Simulation summary

Formula; System; Method; Remark; Reaction threshold energy from thermochemistry at 0 K [eV]
gas-phase dissociative electron attachment e⁻ + GeMe2(iPr) → GeMe(iPr)⁻ + CH3; -; PBE0-D3(BJ)//ωB97X-D3(BJ); not checked against measurements; 1.45
dissociative attachment process e + RuI(CO)3 → I + Ru(CO)3⁻ in the gas phase; -; ωB97M-V//ωB97X-D3(BJ); "not checked against measurements; unsure, as CCSD(T) disagrees"; 1.00
gas-phase ion-pair formation e⁻ + IrMe(CO) → IrMe⁻ + CO⁺ + e⁻; -; ωB97M-V//ωB97X-D3(BJ); not checked against measurements; 15.12
dissociation of an isolated CF3CHFCHF2 molecule into CHF2CFCF3 and H⁻ upon capture of a free electron; parent molecule: 1,1,1,2,3,3-hexafluoropropane; ωB97M-V//ωB97X-D3(BJ); not checked against measurements; 3.53
gas-phase dissociative ionization e⁻ + SiMe3(CF3) → SiMe3 + CF3⁺ + 2 e⁻; -; r2SCAN-D4//ωB97X-D3(BJ); not checked against measurements; 12.82
gas-phase dissociative ionization e⁻ + Et2O → OEt + C2H5⁺ + 2 e⁻; parent molecule: diethyl ether; r2SCAN-D4//ωB97X-D3(BJ); a structure keeps a stray imaginary mode; 11.47
the gas-phase dissociative electron attachment e⁻ + RuO(OH)2 → RuO(OH)⁻ + OH; -; r2SCAN-D4//ωB97X-D3(BJ); "not checked against measurements; a ground state's spin is unsure"; 2.23
dissociative ionization of gaseous WOCl into WCl + O⁺ + 2 e⁻ by electron impact; -; PBE0-D3(BJ)//ωB97X-D3(BJ); not checked against measurements; 21.17
the gas-phase dissociative electron attachment e⁻ + SnF4(OMe2) → SnF4⁻ + Me2O; -; r2SCAN-D4//ωB97X-D3(BJ); not checked against measurements; -1.61
gas-phase dissociative electron attachment e⁻ + SiMe2F → SiMeF + CH3⁻; -; r2SCAN-D4//ωB97X-D3(BJ); not checked against measurements; 2.61
the gas-phase dissociative ionization e⁻ + MoOCl2 → MoCl2⁺ + O + 2 e⁻; -; ωB97M-V//ωB97X-D3(BJ); not checked against measurements; 15.21
dissociative ionization of gaseous CrS2 into CrS + S⁺ + 2 e⁻ by electron impact; -; CCSD(T)//ωB97X-D3(BJ); "not checked against measurements; a large triples correction"; 13.62